{"compound": "Zr2Co21C6", "space_group": "Fm-3m", "method": "PBE", "maximum atom-resolved spin moment [μB]": 1.570}
{"compound": "Ge2Sn2S3Se", "space_group": "Pm", "method": "PBEsol", "lattice constant a [angstrom]": 6.807, "lattice constant b [angstrom]": 3.937, "unit cell dimension c [angstrom]": 7.046, "ρ [g/cm^3]": 5.196, "average nearest-neighbour interatomic distance [angstrom]": 2.622, "angle between the a and c axes of the conventional cell [degrees]": 109.3}
{"compound": "Au2BrCl", "space_group": "I41md", "method": "r2SCAN+D3(BJ)-ATM", "static relative permittivity": 5.4}
{"compound": "Ba2HgCuO4", "space_group": "P4/mmm", "system": "(100) biaxial strain, ε = +2.4%", "method": "optB88-vdW", "calculated VBM–CBM gap [eV]": 0.00}